Calculated properties

1. triclinic ordered Sn0.5Ge0.5 in P-1, no. 2, point defect Al_{Sn} (site 2 of 3), 1/12 substitution: rev-vdW-DF2 electronic density of states near the Fermi level (within about 0.4 eV) 0.190 states/eV per atom
2. tetragonal Ti5Si4 in P4_12_12, no. 92: GGA-PBEsol electronic density of states near the Fermi level (within about 0.4 eV) 0.628 states/eV per atom
3. rhombohedral Mg3Y2Cu in R-3m, no. 166, point defect Ca_{Y}, 1/8 substitution: SG4 electronic density of states near the Fermi level (within about 0.4 eV) 0.891 states/eV per atom
4. MoPd4 in I4/m, neutral H interstitial, 30-atom cell: r2SCAN meta-GGA electronic density of states near the Fermi level (within about 0.4 eV) 0.701 states/eV per atom
5. trigonal ScZnIn in P31m, no. 157, point defect Mg_{Zn} (next to 3 In and 6 Sc), 1/9 substitution: HSE12 electronic density of states near the Fermi level (within about 0.4 eV) 0.454 states/eV per atom
6. Ti5V8 in R-3m, neutral Ti vacancy (12-fold site), 52-atom cell: HSE06 hybrid DFT electronic density of states near the Fermi level (within about 0.4 eV) 1.195 states/eV per atom
7. tetragonal Ti2NbMo5 in I4/mmm, no. 139: HSE06 hybrid DFT electronic density of states near the Fermi level (within about 0.4 eV) 0.882 states/eV per atom
8. tetragonal Lu2Au2In in P4/mbm, no. 127: HSE06 hybrid DFT electronic density of states near the Fermi level (within about 0.4 eV) 0.473 states/eV per atom
9. monoclinic Ru2NiAgAl6 in C2, no. 5, point defect Hg_{Al} (site 4 of 6), 1/18 substitution: vdW-DF electronic density of states near the Fermi level (within about 0.4 eV) 0.255 states/eV per atom
10. monoclinic In3AlN2As2 in Pm, no. 6, neutral point defect As_{Al} (4-fold site), calculated in a cell of 32 atoms: HSEsol electronic density of states near the Fermi level (within about 0.4 eV) 0.050 states/eV per atom
11. MgZr3Pd12 in P4/mmm, neutral Pd vacancy (site 1 of 5), 32-atom cell: GGA-PBEsol electronic density of states near the Fermi level (within about 0.4 eV) 0.330 states/eV per atom
12. hexagonal FeCo5 in P-62m, no. 189: vdW-DF-cx electronic density of states near the Fermi level (within about 0.4 eV) 1.284 states/eV per atom, spin polarization ratio near the Fermi energy -39.39 %, largest local magnetic moment (spin contribution) 2.404 μB
13. Ba3Fe2SnO9 in P4/mmm, Cr substituting for Fe, 1 in 4: r2SCAN+rVV10 (remark: doubtful: the run may have ended in a false, metastable or unconverged electronic or spin state) electronic density of states near the Fermi level (within about 0.4 eV) 0.151 states/eV per atom, spin polarization ratio near the Fermi energy 85.80 %, largest local magnetic moment (spin contribution) 3.802 μB
14. LaY2Ni4Zn2 in C2/m, Gd substituting for La, 1 in 4: BEEF-vdW electronic density of states near the Fermi level (within about 0.4 eV) 0.711 states/eV per atom, spin polarization ratio near the Fermi energy -2.10 %, M_tot per cell 7.179 μB, largest local magnetic moment (spin contribution) 6.794 μB
15. ZrTi3Se8 in P-3m1: r2SCAN+D3(BJ) electronic density of states near the Fermi level (within about 0.4 eV) 0.243 states/eV per atom, alloy formation enthalpy from the P-3m1 parent compounds TiSe2 and ZrSe2 16.48 meV atom⁻¹
16. Ga in Cmcm: SCAN electronic density of states near the Fermi level (within about 0.4 eV) 0.322 states/eV per atom
17. monoclinic Fe2Pd2Ni5 in C2/m, no. 12: r2SCAN meta-GGA electronic density of states near the Fermi level (within about 0.4 eV) 0.736 states/eV per atom, spin polarization ratio near the Fermi energy -64.16 %, G_Hill 79.34 GPa, aggregate Young's modulus Y (VRH) 209.9 GPa, largest local magnetic moment (spin contribution) 3.234 μB, Poisson's ratio ν_H in the Hill approximation 0.323
18. Sr2Pd3ZnSi4 in C222, Pb substituting for Si (site 3 of 3), 1 in 12: r2SCAN+SOC electronic density of states near the Fermi level (within about 0.4 eV) 0.375 states/eV per atom
19. C15 lanthanum dialuminide, point defect Ge_{Al}, 1/16 substitution: HSE06 hybrid DFT electronic density of states near the Fermi level (within about 0.4 eV) 0.435 states/eV per atom
20. monoclinic Hf3Zr2CN4 in C2/m, no. 12, neutral point defect N_{i}, calculated in a cell of 30 atoms: GGA-PBEsol electronic density of states near the Fermi level (within about 0.4 eV) 0.293 states/eV per atom
21. rhombohedral HfZn3Al3 in R-3m, no. 166: HSEsol electronic density of states near the Fermi level (within about 0.4 eV) 0.251 states/eV per atom, G_Hill 57.20 GPa, aggregate Young's modulus Y (VRH) 141.3 GPa, second-order elastic constant C11 197.6 GPa, second-order elastic constant C12 48.58 GPa, second-order elastic constant C13 38.39 GPa
22. Ni6AlCu in C2/m: HSE06 hybrid DFT electronic density of states near the Fermi level (within about 0.4 eV) 0.331 states/eV per atom, spin polarization ratio near the Fermi energy -31.86 %, largest local magnetic moment (spin contribution) 0.895 μB
23. tetragonal Sc2IrRhPt2Zn2 in P-4m2, no. 115: r2SCAN meta-GGA electronic density of states near the Fermi level (within about 0.4 eV) 0.364 states/eV per atom, alloy formation enthalpy from the F-43m parent compounds ScRhPtZn and ScIrPtZn -0.566 meV atom⁻¹
24. BaMg2LaCo in P4/mmm, neutral Co vacancy, 30-atom cell: vdW-DF-cx electronic density of states near the Fermi level (within about 0.4 eV) 0.752 states/eV per atom